{"compound": "AsSbSeTe2", "system": "sheet, +6% biaxial strain in its plane", "method": "DFT (PBE)", "avg. NN distance rNN [angstrom]": 2.969, "thickness between the outermost atoms [angstrom]": 6.486, "minimum first-shell distance around Sb [angstrom]": 3.035, "longest Sb–neighbour distance in the first coordination sphere [angstrom]": 3.049}